{"compound": "reaction AlH(CH₃)₂* → AlH(CH₃)* + CH₃* on Al/Ni-terminated NiAl(110) precovered with 3.7 (Cp) per nm²", "system": "1.64 nm² of surface per periodic cell", "method": "harmonic transition-state theory on rev-vdW-DF2", "remark": "this method missed its lab check on clean surfaces' barriers; the barrier may be far too high, as the path may not begin at the reactant's lowest pose; any barrier to entering the layer is left out", "log10 of the reaction probability per collision from the gas (300 °C, if the layer doesn't block it)": -1.1}
{"compound": "hydroxylated β-Ga₂O₃(010) with surface densities of 5.8 nm⁻² terminal OH and 5.8 nm⁻² bridging OH", "system": "etch step *Ga + *OH + HCl(g) + H2O(g) → *Ga-Cl + H2O(g) + H2O(g) (HCl turning OH into H2O, with H2O as the proton's relay), computational cell spanning 1.37 nm² in the surface plane", "method": "rev-vdW-DF2//r2SCAN+rVV10", "remark": "not checked against measurements; a better way to the gas may need less; no saddle was found; the barrier from the intact adsorbed state is unknown", "overall barrier (largest rise from any state to a later one, desorption included) [eV]": 1.81}
{"compound": "added Au atom in a-Ru₅₀Ti₅₀", "system": "relaxation started from the biggest holes in the network, averaged over sites", "method": "RPBE on r2SCAN geometries", "remark": "the same calculation in r2SCAN missed its lab check; a learned potential made the glass; other atoms move most in some hops; single hops understate the barrier to diffusion", "barrier of the easiest single hop [eV]": 1.09}
{"compound": "surface obtained by adding 1.6 HCl units per nm² to clean Ge(100) with p(2×2) dimer buckling", "system": "recoil ejection of H from the surface, single trajectory, H bonded to 1 surface Ge atom and 0.51 Å lower than the highest atom, given 3.286 eV of kinetic energy along the outward normal, 1.28 nm² supercell, T = 0 K", "method": "r2SCAN molecular dynamics", "magnetic moment within the H's atomic spheres (at 2.28 fs) [μB]": 0.00, "magnetic moment within the H's atomic spheres (at 5.34 fs) [μB]": 0.00, "magnetic moment within the H's atomic spheres (at 10 fs) [μB]": 0.33, "magnetic moment within the H's atomic spheres (at 16.69 fs) [μB]": 0.36}
{"compound": "rearranged form of amorphous SiO2 with OH", "system": "recoil ejection of Si(OH) from the surface, kick along the outward normal to the group Si(OH) as a whole, which has 3 Si-O bonds to the surface and whose Si lies 1.69 Å below the highest atom, 1.45 nm² cell at 0 K", "method": "RPBE on r2SCAN geometries", "remark": "not checked against measurements; a learned potential made the glass", "frozen-atom removal energy (to take neutral Si(OH) far away with every atom frozen) [eV]": 14.26}
{"compound": "Si substituting for Ta in amorphous Ni₅₀Ta₅₀", "system": "averaged over the different sites", "method": "r2SCAN meta-GGA", "remark": "this method missed its lab check; a learned potential made the glass; some hops differ from the host atom's; only 2 sites gave a value; sites were chosen for an easy hop of the host's atom", "activation energy of the vacancy hop relative to Ta's own (barrier difference less binding) [eV]": 0.57}
{"compound": "oxygen vacancy (V_O) in the vicinity of the SiO₂/Si(110) interface", "system": "5.0 Å into the amorphous SiO2 from interface 1, total charge 0, reaction: Si-Si + a free H atom → Si• + H-Si, or a bridge of H", "method": "r2SCAN meta-GGA", "remark": "one path at one site in one model; only H's modes are counted, with one too many at the saddle; not checked against measurements", "zero-point correction to the forward barrier (with hydrogen) [eV]": 0.112, "zero-point correction to the forward barrier (with deuterium) [eV]": 0.079, "zero-point correction to the reverse barrier (with hydrogen) [eV]": -0.078, "zero-point correction to the reverse barrier (with deuterium) [eV]": -0.055, "zero-point correction to the reaction energy (with hydrogen) [eV]": 0.191, "zero-point correction to the reaction energy (with deuterium) [eV]": 0.135}
{"compound": "bare RuAl(110)", "system": "ordered monolayer of the thiol C6HF5S (R-SH → RS* + ½ H2, R = pentafluorophenyl), 2.66 molecules per nm², 1 per cell", "method": "BEEF-vdW on rev-vdW-DF2 geometries", "remark": "this kind of calculation missed its lab check; r2SCAN+rVV10's magnetism here may be an artefact; such changes were mostly too negative; a packing with broken molecules is lower, so the layer may not last", "change in work function on coating [eV]": 0.34}
{"compound": "InGaZnO4 (R3m) with Ti on 25% of the Zn sites (3.1×10²¹ cm⁻³)", "system": "crystal with Ga and Zn in separate layers, periodic array of neutral dopants, at the undoped r2SCAN lattice, site symmetry m, no spin-orbit coupling", "method": "TASK on r2SCAN geometries", "remark": "the same calculation in HSE06 missed its lab check; another form is close in energy, and other methods may prefer it; dopant states pin the Fermi level, so the carrier count is an estimate", "rise of the absorption edge (undoped host with as many electrons in rigid bands) [eV]": 1.779, "optical effective mass (undoped host with as many electrons in rigid bands) [m_e]": 0.636, "unscreened plasma energy (undoped host with as many electrons in rigid bands) [eV]": 2.40}
{"compound": "layered hexagonal (held flat) GaN with Mg on 16.7% of the cation sites and Si on 16.7% of the cation sites", "system": "clamped to the wurtzite phase's (0001) plane at +2% biaxial strain, one quasi-random Ga32Mg8Si8N48 cell", "method": "HSE06 on r2SCAN+rVV10 geometries", "remark": "not checked against measurements", "energy relative to the wurtzite film [meV per formula unit]": 439.6}
{"compound": "gaseous Sb(NH2)2", "system": "name: diamidoantimony", "method": "G0W0@ωB97X-D3(BJ)//ωB97X-D3(BJ)", "remark": "not checked against measurements", "binding energy of occupied level 1 (counted from the highest, with levels of like energy grouped) [eV]": 7.0, "binding energy of occupied level 2 (counted from the highest, with levels of like energy grouped) [eV]": 9.1, "binding energy of occupied level 3 (counted from the highest, with levels of like energy grouped) [eV]": 9.5, "binding energy of occupied level 4 (counted from the highest, with levels of like energy grouped) [eV]": 10.4, "binding energy of occupied level 5 (counted from the highest, with levels of like energy grouped) [eV]": 10.9, "binding energy of occupied level 6 (counted from the highest, with levels of like energy grouped) [eV]": 11.2}
{"compound": "the gas-phase protolysis WOF4 + H2O2 → WO(OOH)F3 + HF", "method": "r2SCAN-D4//ωB97X-D3(BJ)", "remark": "the same calculation in ωB97M-V missed its lab check on activation energies", "activation enthalpy at 298 K (from separated reactants, singlet path) [kJ/mol]": 15.8}